Simulation summary

Sc4S (R-3m) was studied in LDA, where its D(E) averaged from about 0.4 eV below to about 0.4 eV above EF equals 1.403 states/eV per atom.

RhNi3Si2 (Pmc21) was studied in HISS, where its D(E) averaged from about 0.4 eV below to about 0.4 eV above EF equals 0.180 states/eV per atom.

Within r2SCAN+SOC, W substituting for Ti (14-fold site) in Ti2Pt2Cu2InAl (P-4m2) (1 in 8) is found to have a D(E) averaged from about 0.4 eV below to about 0.4 eV above EF of 0.351 states/eV per atom.

A neutral N vacancy in Mg2YSnN (P4/mmm) (30-atom cell) was studied in HSE06, where its D(E) averaged from about 0.4 eV below to about 0.4 eV above EF equals 0.160 states/eV per atom.

Pd at the Ir position (Pd_{Ir}) in IrRhZnGa (F-43m) (25% Pd-doped) was studied in LDA (VWN), where its D(E) averaged from about 0.4 eV below to about 0.4 eV above EF equals 0.235 states/eV per atom.

Within HISS, a neutral Si-on-Ru antisite in SrRuSi3 (I4mm) (25-atom cell) is found to have a D(E) averaged from about 0.4 eV below to about 0.4 eV above EF of 0.312 states/eV per atom.

Ge at the Pt position (Ge_{Pt}) in Pt2Si3 (P63/mmc) (1-in-12 replacement) was studied in PBEsol, where its D(E) averaged from about 0.4 eV below to about 0.4 eV above EF equals 0.284 states/eV per atom.

Within r²SCAN, Sn substituting for Pt in PtTe (R-3m) (1 in 14) is found to have a D(E) averaged from about 0.4 eV below to about 0.4 eV above EF of 0.443 states/eV per atom.

Li at the Au position (Li_{Au}) in TmNi4Au (F-43m) (1-in-4 replacement) was studied in PBEsol (remark: doubtful: the cells may be in different spin or electronic states, so their differences needn't come from the stated change), where its D(E) averaged from about 0.4 eV below to about 0.4 eV above EF equals 1.990 states/eV per atom, its degree of spin polarisation around EF equals -54.10 %, its net spin magnetisation per cell equals 8.89 μ_B and its maximum local spin moment equals 1.573 μ_B.

Sn at the Cu position (Sn_{Cu}) (site 2 of 3) in Sr4Cu3Ga (Pmm2) (1-in-12 replacement) was studied in HSE06, where its D(E) averaged from about 0.4 eV below to about 0.4 eV above EF equals 0.536 states/eV per atom.

A neutral Au vacancy in ZrAuGaSn (Pmmm) (32-atom cell) was studied in PBEsol, where its D(E) averaged from about 0.4 eV below to about 0.4 eV above EF equals 0.444 states/eV per atom.

Ga at the Sn position (Ga_{Sn}) (10-fold site) in Pd2AgSn4 (R-3m) (1-in-16 replacement) was studied in optPBE-vdW, where its D(E) averaged from about 0.4 eV below to about 0.4 eV above EF equals 0.395 states/eV per atom.

Within mBEEF, W2TiMoSe8 (Pmm2) is found to have a D(E) averaged from about 0.4 eV below to about 0.4 eV above EF of 0.313 states/eV per atom.

A neutral Sr vacancy (V_{Sr}) in SrCaIr2Si2 (P4mm) (24-atom supercell) was studied in r²SCAN, where its D(E) averaged from about 0.4 eV below to about 0.4 eV above EF equals 0.458 states/eV per atom.

A neutral N interstitial in Mg4La2PdAu (Amm2) (32-atom cell) was studied in r²SCAN, where its D(E) averaged from about 0.4 eV below to about 0.4 eV above EF equals 0.550 states/eV per atom.

Se at the Te position (Se_{Te}) (site 3 of 3) in Hf4S5Te3 (Pm) (1-in-6 replacement) was studied in HSE06+D3(BJ) (remark: doubtful), where its D(E) averaged from about 0.4 eV below to about 0.4 eV above EF equals 0.085 states/eV per atom.